Crystal & Symmetry & System & Theory & Result \\
\hline
SrSiO3 & Pna21 & (010) surface, 22.5 Å film & HSE06 & theoretical band gap 5.4 eV \\
BaCaMgZn & F-43m & - & HISS & electronic DOS in a window of about ±0.4 eV centered on the Fermi energy 0.729 states/eV per atom \\